{"compound": "ordered HgTe0.75Se0.25", "space_group": "P-43m, #215", "method": "GGA-PBEsol", "incompressibility [GPa]": 44}
{"compound": "Sn5Si3", "space_group": "P-43m", "method": "r²SCAN", "incompressibility [GPa]": 57}
{"compound": "ordered Ga0.75Al0.25Sb", "space_group": "Cm, #8", "method": "SevenNet-l3i5+D3(BJ) (machine-learned potential)", "incompressibility [GPa]": 44}
{"compound": "ordered NiSi0.5Ge0.5", "space_group": "Pmc21, #26", "method": "MACE-MPA-0 (machine-learned potential)", "incompressibility [GPa]": 148}
{"compound": "ordered SrSe0.5S0.5", "space_group": "P4/mmm, #123", "method": "GGA-PBEsol", "incompressibility [GPa]": 49}
{"compound": "ordered In0.2Al0.8P0.4As0.6", "space_group": "R3m, #160", "method": "PET-MAD-S 1.6 (machine-learned potential)", "incompressibility [GPa]": 69}
{"compound": "ordered PbSe0.75S0.25", "space_group": "Pm-3m, #221", "method": "PET-OMat-S (machine-learned potential)", "incompressibility [GPa]": 47}
{"compound": "PtPdSi", "space_group": "I-4m2", "method": "MACE-MPA-0 (machine-learned potential)", "remark": "doubtful", "incompressibility [GPa]": 165}
{"compound": "LaPd3Pt2", "space_group": "P6/mmm, #191", "method": "PET-OMat-S (machine-learned potential)", "incompressibility [GPa]": 139}
{"compound": "Zn3CdO4", "space_group": "P-43m", "method": "GGA-PBEsol", "incompressibility [GPa]": 134}
{"compound": "InGaSbBi", "space_group": "R3m, #160", "method": "GGA-PBEsol", "incompressibility [GPa]": 42}
{"compound": "Zr3Cu2Pd2Si2", "space_group": "Amm2, #38", "method": "SevenNet-l3i5 (machine-learned potential)", "incompressibility [GPa]": 142}
{"compound": "vacancy-ordered double perovskite Cs2SnCl6", "space_group": "Fm-3m, #225", "method": "SevenNet-0 (machine-learned potential)", "incompressibility [GPa]": 7}
{"compound": "ordered Mg0.25Zn0.75S0.75Te0.25", "space_group": "Amm2, #38", "method": "MACE-MPA-0 (machine-learned potential)", "incompressibility [GPa]": 56}
{"compound": "Fe2CoPt3Ni2", "space_group": "R3m", "method": "EAM (force field)", "incompressibility [GPa]": 176}
{"compound": "Fe3Co3NiPd2", "space_group": "P31m, #157", "method": "MACE-MPA-0 (machine-learned potential)", "incompressibility [GPa]": 166}